DFT results

1. orthoferrite SmFeO<sub>3</sub>: r²SCAN+rVV10 (remark: 4f moments left out) magnetic moment 0.00 μB/atom; vs lab value: saturation moment per atom 0.0082 μB (orthoferrite, in a saturating field, weak ferromagnetic moment of canted antiferromagnet)
2. Zr6Co7Al16 (Fm-3m): r2SCAN largest site-resolved magnetic moment 0.84 μ_B, μ_0M_s 0.20 T, magnitude of the spin polarization at the Fermi level 36 %
3. CaZnSi (P63/mmc): r2SCAN shear modulus of elasticity 49.5 GPa, tensile modulus 117 GPa
4. MoCa<sub>6</sub>O<sub>8</sub> (Fm-3m, cubic): r²SCAN+rVV10 B<sub>0</sub> 115 GPa
5. K<sub>3</sub>SbO<sub>4</sub> (P2/c, monoclinic): HSE06 calculated E<sub>gap</sub> 3.72 eV
6. Ta4ZnB (P4/mcc): r2SCAN shear modulus of elasticity 129 GPa, tensile modulus 323 GPa
7. cubic boron arsenide (F-43m, cubic): PBEsol magnetic moment 0.00 μB/atom
8. Mn<sub>2</sub>Ti<sub>3</sub>SnP<sub>6</sub>O<sub>24</sub> (R3, rhombohedral): HSE06 (remark: the magnetic order is undecided) magnetic moment 0.22 μB/atom
9. CdLiRbO<sub>2</sub> (C2/m, monoclinic): HSE06 calculated smallest direct gap 2.86 eV
10. Au<sub>3</sub>Zr<sub>5</sub> (P4/mmm, tetragonal): r2SCAN cell volume per atom 20.8 Å3/atom
11. (1 1 1)-oriented WHfO<sub>4</sub> surface (P2/c, monoclinic): r2SCAN (remark: perhaps lowered by a distortion) γ<sub>surf</sub> 0.75 J m-2
12. Ni<sub>5</sub>Fe<sub>7</sub> (P4/mmm, tetragonal), u: 6.6, double counting: fixed, bands: pbesol, kelvin: 600: PBEsol+DMFT at 600 K with U = 6.6 eV and a fixed double counting, paramagnetic calculated paramagnetic-phase band gap from dynamical mean-field theory 0.0 eV, largest PM-state long-lived site magnetic moment along one axis calculated with DMFT 2.19 μ_B, largest single-axis instantaneous local moment from dynamical mean-field theory 2.56 μ_B
13. (1 0 3)-oriented Y<sub>3</sub>GeSe<sub>2</sub> surface (Immm, orthorhombic): r2SCAN electron work function 2.96 eV
14. Co<sub>2</sub>YB<sub>6</sub> (Immm, orthorhombic): r2SCAN density ρ 5.71 g/cm3, formation energy with respect to competing phases 38 meV/atom, E<sub>coh</sub> per atom 6.07 eV/atom, DOS at the Fermi level 0.26 per eV per atom
15. (1 1 0)-oriented Sn<sub>3</sub>Ti<sub>2</sub>O<sub>10</sub> surface (P-42<sub>1</sub>m, tetragonal): r2SCAN γ<sub>surf</sub> 0.98 J m-2
16. Zn<sub>2</sub>MoHf<sub>3</sub> (Cmmm, orthorhombic): r2SCAN cell volume per atom 18.0 Å3/atom
17. Zn<sub>4</sub>Pt<sub>2</sub>Y (P4<sub>2</sub>/mnm, tetragonal): r2SCAN shear modulus of elasticity 30 GPa, tensile modulus 83 GPa
18. V<sub>3</sub>GaO<sub>8</sub> (Cm, monoclinic): HSE06 calculated smallest direct gap 2.24 eV, density ρ 4.28 g/cm3, formation energy with respect to competing phases 30 meV/atom
19. Ga<sub>2</sub>In<sub>6</sub>PtO<sub>8</sub> (Fm-3m, cubic): the RPA on formation and cohesion (on r²SCAN's orbitals) (remark: from fcc In) RPA-calculated E<sub>form</sub> -1.68 eV/atom
20. RaSbO2Br (Cmcm): HSE06 calculated smallest direct gap 3.68 eV
21. MnCd<sub>2</sub>Te<sub>3</sub> (I-4m2, tetragonal): HSEsol calculated E<sub>gap</sub> 2.08 eV
22. NiMg<sub>3</sub>O<sub>4</sub> (Pm-3m, cubic): r²SCAN+U magnetic moment 0.00 μB/atom
23. (1 0 0)-oriented SC16 gallium arsenide surface: r2SCAN γ<sub>surf</sub> 0.55 J m-2; vs lab value: GaAs (zinc-blende, F-43m): surface energy 0.86 J/m² ((110) face)
24. manganese gallium nitride (Mn<sub>3</sub>GaN) (Pm-3m, cubic): PBEsol+DMFT at 600 K with a fixed double counting share of the density of states projected onto magnetic ions at the poorer gap edge in dynamical mean-field theory (0 if there is no gap or a wide band sets it) 0.00 %